Computed values

At the r2SCAN+rVV10 on r2SCAN geometries level, cleavage through a sheet of Sc on Co sites in the (111) plane of CoSi2 (Fm-3m) (fluorite-type structure, 2.05 Sc per nm² or 1 per 4 primitive cells of the plane, neutral cell, cut between atomic planes 1.53 Å apart, with Si outermost on both sides) (remark: not checked against measurements) shows a change in unrelaxed cleavage energy per Sc atom with respect to the pristine crystal of -1.32 eV, a maximum traction under rigid separation (estimated at the r2SCAN peak-traction opening) of 28.9 GPa and a peak traction change Δσ_max/σ_max,0 relative to the pure crystal (estimated at the r²SCAN peak opening) of -9.2 %.